Crystal  Space group  Case  Functional  Remark  Work function Φ [eV]  measured
Ag8Cu  -  film, in (100) orientation,, ~9 Å thick ({731} of the parent cubic lattice)  WC  -  4.1  -
NbIr8(1 1 0) surface  I4/mmm  d_slab = 11.6 Å  TASK  -  4.9  -
HfGaAl  P4/nmm  (100) surface, 9.6 Å film  PBEsol  -  4.3  -
Pd2Au3In2  -  film, in (100) orientation,, ~9 Å thick, indexed on the ordered crystal's axes, outermost Pd replaced by Sn  mBEEF  -  4.5  -
BaAl2Ge2(1 0 0) surface  I4/mmm  d_slab = 8.5 Å  LDA  -  4.2  -
rocksalt ZnO(1 1 0) surface  Fm-3m  d_slab = 9.1 Å  PBEsol+D3  -  5.2  ZnO (P63mc): work function = 4.68 eV
Ti2ZnAl3  -  film, in (100) orientation,, ~8 Å thick, indexed on the ordered crystal's axes, outermost Al replaced by Sn  WC  -  4.2  -
Y3CuAl5(10-10) surface  P-62m  d_slab = 18.1 Å  vdW-DF3-opt1  -  3.5  -
Ni2Cu7(10-10) surface  P-31m  d_slab = 7.5 Å  LDA  -  4.7  -
Pt2AuGa2  P4/mbm  (100) surface, 7.4 Å film  r2SCAN+D3(BJ)-ATM  -  5.0  -
Y6Sb5Se  C2/m  (010) surface, 19.2 Å film  PBEsol  -  4.0  -
LaAu2ZnAl  -  (100) film, about 8 Å thick, with Ga for the outermost Al  r2SCAN  -  3.7  -
ordered PtS0.5Se0.75Te0.75  -  Sb on the Te site (site 1 of 3) in a sheet, 1 of 6 replaced  SCAN+rVV10  doubtful  4.5  -
BaSrRhO3  C2/m  (100) surface, 6.5 Å film  r2SCAN  -  2.2  -
NiO2F  C2221  (110) surface, 4.0 Å film  r2SCAN+SOC  -  5.9  -
Mo2RuCu  P4mm  (110) surface, 6.7 Å film  HISS  -  5.0  -